First-principles data

According to PBEsol ΔSCF on r2SCAN+rVV10 geometries, a surface Al atom (bonded to 6 Ni and 4 Al, and to Ni of the adsorbate; level with the adsorbate-free surface's top heavy atom; one of 2 alike) beside intact adsorbed Ni(CO)4 on clean NiAl(110) (coverage 1.08 per nm²) (remark: its lab check passed, but had no case like this; partly dissociated, with a bond stretched by over 18%; at best metastable, as a reacted form is lower) has a XPS chemical shift of Al 2p3/2 from the substrate component of 0.22 eV.
According to PBEsol ΔSCF on r2SCAN+rVV10 geometries, a surface Al atom (bonded to 5 O; 1.3 Å below the adsorbate-free surface's top heavy atom) beside the adsorbed product of the step OH* + CF3COOH → O2CCF3* + H2O on hydroxylated α-Al2O3(0001) surface with 15.3 bridging OH groups per nm² (coverage 0.73 per nm²) (remark: its lab check passed, but had no case like this; the product may have lower forms) has a XPS chemical shift of Al 2p3/2 from the substrate component of 0.40 eV.
According to PBEsol ΔSCF on r2SCAN+rVV10 geometries, an Al atom (bonded to 3 Cl, and to O of the surface) of intact adsorbed AlCl3 on Mo(110), with half a layer of O in threefold hollows (2×1) (coverage 0.89 per nm²) (remark: not checked against measurements; at best metastable, as a reacted form is lower) has an Al 2p3/2 BE shift from Al with 3 bonded Cl neighbors in AlCl3 vapor (WF of the adsorbate-free surface added) of -2.43 eV.
At the PBEsol ΔSCF on r2SCAN+rVV10 geometries level, a surface Al atom (bonded to 6 Ru and 3 Al, and to 2 C of the adsorbate; 0.3 Å below the adsorbate-free surface's top heavy atom) beside reacted thiophene (rearranged) on bare RuAl(110) (coverage 1.00 per nm²) (remark: its lab check passed, but had no case like this; other products may be lower) shows a XPS chemical shift of Al 2p3/2 from the substrate component of 0.33 eV.
According to r2SCAN ΔSCF on r2SCAN+rVV10 geometries, an Al atom (bonded to 3 C, and to N of the surface) of intact adsorbed AlMe3 on clean AlN(10-10) (coverage 1.08 per nm²) (remark: its lab check passed, but had no case like this; at best metastable, as a reacted form is lower) has a XPS chemical shift of Al 2p3/2 from the substrate component of 0.27 eV, an initial-state contribution to the substrate-referenced aluminum 2p3/2 binding-energy shift of -0.11 eV and an Al 2p3/2 XPS shift due to final-state effects, measured from the substrate's own peak of 0.38 eV.
At the PBEsol ΔSCF on r2SCAN+rVV10 geometries level, an Al atom (in C2H5Al; bonded to 2 C, and to 2 O of the surface) of the adsorbed product of the step O-AlMe2* + H → O-AlMe(CH2)* + H2 (earlier: AlMe3 monomer binds at O-H and loses Me as CH4) on α-cristobalite SiO2(101) surface with 4.9 single silanol groups per nm² (coverage 0.61 per nm²) (remark: not checked against measurements; the product may have lower forms) shows an Al 2p3/2 core-level shift vs. Al bonded to 3 C in gas-phase Al(CH3)3 of -0.19 eV.
At the HSE06 ΔSCF on r2SCAN+rVV10 geometries level, an Al atom (in C4H10Al; bonded to 2 C, and to 2 O of the surface) of reacted AlEt3 (split into C4H10Al (on O) and C2H5 (on Ga)) on bare amorphous InGaZnO4 (coverage 0.86 per nm²) (remark: not checked against measurements; one small patch, and a learned potential made the glass; other products may be lower) shows a ΔBE(Al 2p3/2) relative to Al bound to 3 C in TEAl vapor of -0.75 eV.
According to RPBE ΔSCF on r2SCAN+rVV10 geometries, an Al atom (bonded to 2 C, and to 3 Ir of the surface) of intact adsorbed AlEt3 on bare Ir(111) (coverage 0.98 per nm²) (remark: not checked against measurements; partly dissociated, with a bond stretched by over 18%) has a core-level Al 2p3/2 binding-energy shift (relative to Al bonded to 3 C in gaseous AlEt3, after adding the adsorbate-free surface's work function) of -0.63 eV.
At the RPBE ΔSCF on r2SCAN+rVV10 geometries level, an Al atom (bonded to 2 Cl and C, and to 3 Rh of the surface) of intact adsorbed AlMeCl2 on clean (111) surface of rhodium (coverage 1.01 per nm²) (remark: not checked against measurements) shows a core-level Al 2p3/2 binding-energy shift (relative to Al bonded to C and 2 Cl in gaseous AlMeCl2, after adding the adsorbate-free surface's work function) of -3.00 eV.
At the RPBE ΔSCF on r2SCAN+rVV10 geometries level, an Al atom (bonded to 3 C, and to 3 Ru of the surface) of intact adsorbed AlEt3 on clean (0001) surface of ruthenium (coverage 0.99 per nm²) (remark: not checked against measurements; partly dissociated, with a bond stretched by over 18%) shows a core-level Al 2p3/2 binding-energy shift (relative to Al bonded to 3 C in gaseous AlEt3, after adding the adsorbate-free surface's work function) of -1.25 eV.